{"formula": "gas-phase DEA channel ZnCl(NiPr2) + e⁻ → ZnCl + NiPr2⁻", "xc": "PBE0-D3(BJ)//ωB97X-D3(BJ)", "remark": "not checked against measurements", "thermochemical threshold energy at 0 K [eV]": 2.24}
{"formula": "the gas-phase ion-pair formation e⁻ + BMe(OMe) → B(OMe)⁺ + CH3⁻ + e⁻", "xc": "PBE0-D3(BJ)//ωB97X-D3(BJ)", "remark": "not checked against measurements", "thermochemical threshold energy at 0 K [eV]": 11.51}
{"formula": "gas-phase ion-pair formation e⁻ + EtOH → OEt⁺ (rearranged) + H⁻ + e⁻", "case": "parent molecule: ethanol", "xc": "ωB97M-V//ωB97X-D3(BJ)", "remark": "not checked against measurements", "thermochemical threshold energy at 0 K [eV]": 9.83}
{"formula": "gas-phase dissociative ionization e⁻ + SnMe2F2 → SnMe2F⁺ + F + 2 e⁻", "xc": "r2SCAN-D4//ωB97X-D3(BJ)", "remark": "not checked against measurements", "thermochemical threshold energy at 0 K [eV]": 12.28}
{"formula": "gas-phase dissociative electron attachment e⁻ + MgH(NMe2) → Mg(NMe2) + H⁻", "xc": "B2GP-PLYP-D3(BJ)//ωB97X-D3(BJ)", "remark": "not checked against measurements", "thermochemical threshold energy at 0 K [eV]": 2.34}
{"formula": "gas-phase dissociative electron attachment e⁻ + YCl2(NEtMe) → YCl(NEtMe) + Cl⁻", "xc": "r2SCAN-D4//ωB97X-D3(BJ)", "remark": "not checked against measurements", "thermochemical threshold energy at 0 K [eV]": 1.78}
{"formula": "F⁻ formation from gaseous MnOF by electron-induced ion-pair dissociation, leaving MnO⁺", "xc": "r2SCAN-D4//ωB97X-D3(BJ)", "remark": "not checked against measurements", "thermochemical threshold energy at 0 K [eV]": 10.30}
{"formula": "gas-phase dissociative electron attachment e⁻ + C7F8 → C7F7⁻ (SMILES F[C](F)c1c(F)c(F)c(F)c(F)c1F) + F", "case": "parent molecule: octafluorotoluene", "xc": "B2GP-PLYP-D3(BJ)//ωB97X-D3(BJ)", "remark": "not checked against measurements", "thermochemical threshold energy at 0 K [eV]": 3.28}
{"formula": "electron-induced loss of a singly charged hydrogen cation from gas-phase SnH(SiH3) leaving neutral Sn(SiH3) and 2 free electrons", "xc": "r2SCAN-D4//ωB97X-D3(BJ)", "remark": "not checked against measurements", "thermochemical threshold energy at 0 K [eV]": 16.10}
{"formula": "the gas-phase ion-pair formation e⁻ + RuF3(NH2) → RuF2(NH2)⁺ + F⁻ + e⁻", "xc": "PBE0-D3(BJ)//ωB97X-D3(BJ)", "remark": "not checked against measurements; a ground state's spin is unsure", "thermochemical threshold energy at 0 K [eV]": 9.08}
{"formula": "the gas-phase dissociative electron attachment e⁻ + HfCp(NH2) → HfCp⁻ + NH2", "xc": "CCSD(T)//ωB97X-D3(BJ)", "remark": "not checked against measurements; spin-contaminated", "thermochemical threshold energy at 0 K [eV]": 3.99}
{"formula": "gas-phase DEA reaction WO2F2 + e⁻ → WO2F + F⁻", "xc": "r2SCAN-D4//ωB97X-D3(BJ)", "remark": "not checked against measurements", "thermochemical threshold energy at 0 K [eV]": 2.90}
{"formula": "gas-phase DEA reaction InF(OH) + e⁻ → In(OH)⁻ + F", "xc": "CCSD(T)//ωB97X-D3(BJ)", "remark": "not checked against measurements", "thermochemical threshold energy at 0 K [eV]": 2.72}
{"formula": "gas-phase dissociative ionization e⁻ + ZnCpMe → ZnMe⁺ + Cp + 2 e⁻", "xc": "B2GP-PLYP-D3(BJ)//ωB97X-D3(BJ)", "remark": "not checked against measurements", "thermochemical threshold energy at 0 K [eV]": 10.33}
{"formula": "H⁻ formation from gaseous ZnH(CF3) by electron-induced ion-pair dissociation, leaving Zn(CF3)⁺", "xc": "CCSD(T)//ωB97X-D3(BJ)", "remark": "not checked against measurements", "thermochemical threshold energy at 0 K [eV]": 10.90}
{"formula": "gas-phase dissociative electron attachment e⁻ + GeMe3(NMe2) → GeMe3 + NMe2⁻", "xc": "r2SCAN-D4//ωB97X-D3(BJ)", "remark": "not checked against measurements", "thermochemical threshold energy at 0 K [eV]": 2.54}
{"formula": "gas-phase dissociative ionization e⁻ + GaMe3(NH3) → GaMe2(NH3)⁺ + CH3 + 2 e⁻", "xc": "PBE0-D3(BJ)//ωB97X-D3(BJ)", "remark": "not checked against measurements", "thermochemical threshold energy at 0 K [eV]": 8.13}
{"formula": "gas-phase ion-pair formation e⁻ + Zn(OH)(acac) → Zn(acac)⁺ + OH⁻ + e⁻", "case": "acac: acetylacetonato", "xc": "ωB97M-V//ωB97X-D3(BJ)", "remark": "not checked against measurements", "thermochemical threshold energy at 0 K [eV]": 9.27}
{"formula": "gas-phase dissociative electron attachment e⁻ + Ir(OMe) → Ir⁻ + OCH3", "xc": "ωB97M-V//ωB97X-D3(BJ)", "remark": "not checked against measurements", "thermochemical threshold energy at 0 K [eV]": 1.39}
{"formula": "the gas-phase dissociative electron attachment e⁻ + Hf(OMe)3(SMe) → Hf(OMe)3 + SMe⁻", "xc": "B2GP-PLYP-D3(BJ)//ωB97X-D3(BJ)", "remark": "not checked against measurements", "thermochemical threshold energy at 0 K [eV]": 2.21}
{"formula": "gas-phase dissociative electron attachment e⁻ + CoMe → Co⁻ + CH3", "xc": "CCSD(T)//ωB97X-D3(BJ)", "remark": "not checked against measurements; spin-contaminated", "thermochemical threshold energy at 0 K [eV]": 1.49}
{"formula": "the gas-phase dissociative electron attachment e⁻ + 1,3-C4F6 → CF2CFCFCF + F⁻", "case": "parent molecule: hexafluoro-1,3-butadiene", "xc": "ωB97M-V//ωB97X-D3(BJ)", "remark": "not checked against measurements", "thermochemical threshold energy at 0 K [eV]": 2.22}
{"formula": "the gas-phase dissociative ionization e⁻ + CuCl(OH2) → CuCl + H2O⁺ + 2 e⁻", "xc": "B2GP-PLYP-D3(BJ)//ωB97X-D3(BJ)", "remark": "not checked against measurements", "thermochemical threshold energy at 0 K [eV]": 13.71}
{"formula": "the gas-phase dissociative ionization e⁻ + Ni(CO)(PF3) → Ni(CO) + PF3⁺ + 2 e⁻", "xc": "ωB97M-V//ωB97X-D3(BJ)", "remark": "not checked against measurements", "thermochemical threshold energy at 0 K [eV]": 12.93}
{"formula": "electron-induced loss of a singly charged hydrogen cation from gas-phase GaH(AsH3) leaving neutral Ga(AsH3) and 2 free electrons", "xc": "CCSD(T)//ωB97X-D3(BJ)", "remark": "not checked against measurements", "thermochemical threshold energy at 0 K [eV]": 16.44}
{"formula": "electron-induced dipolar dissociation (DD) of an isolated Cd(OH) molecule into Cd⁺ and [OH]⁻", "xc": "r2SCAN-D4//ωB97X-D3(BJ)", "remark": "not checked against measurements", "thermochemical threshold energy at 0 K [eV]": 8.74}
{"formula": "gas-phase dissociative electron attachment e⁻ + CH2FCH=CH2 → allyl⁻ + F", "case": "parent molecule: 3-fluoropropene, allyl: allyl radical", "xc": "CCSD(T)//ωB97X-D3(BJ)", "remark": "not checked against measurements", "thermochemical threshold energy at 0 K [eV]": 3.67}
{"formula": "gas-phase DEA pathway of Ru(PF3)3 with Ru(PF3)2⁻ as the ionic fragment and PF3 as the neutral fragment", "xc": "r2SCAN-D4//ωB97X-D3(BJ)", "remark": "not checked against measurements; a ground state's spin is unsure", "thermochemical threshold energy at 0 K [eV]": -0.15}
{"formula": "ion-pair dissociation of gaseous GaF into Ga⁺ and F⁻ by electron impact", "xc": "CCSD(T)//ωB97X-D3(BJ)", "remark": "not checked against measurements", "thermochemical threshold energy at 0 K [eV]": 8.62}
{"formula": "the gas-phase dissociative ionization e⁻ + W(CO)4(SMe2) → W(CO)4⁺ + Me2S + 2 e⁻", "xc": "r2SCAN-D4//ωB97X-D3(BJ)", "remark": "not checked against measurements", "thermochemical threshold energy at 0 K [eV]": 10.13}
{"formula": "the gas-phase dissociative electron attachment e⁻ + TaPhF4 → TaPhF3 + F⁻", "xc": "B2GP-PLYP-D3(BJ)//ωB97X-D3(BJ)", "remark": "not checked against measurements", "thermochemical threshold energy at 0 K [eV]": 2.85}
{"formula": "gas-phase dissociative ionization e⁻ + BMe2(OH) → BMe(OH)⁺ + CH3 + 2 e⁻", "xc": "PBE0-D3(BJ)//ωB97X-D3(BJ)", "remark": "not checked against measurements", "thermochemical threshold energy at 0 K [eV]": 10.54}